tetragonal Ta2NbAu2 intermetallic [I4/mmm, No. 139] by DFT-r2SCAN → magnetization M 0.00 μB per atom
hexagonal ordered TlIn0.75Al0.25S2 [P63/mmc, No. 194] by r2SCAN+rVV10 → calculated bandgap energy 0.53 eV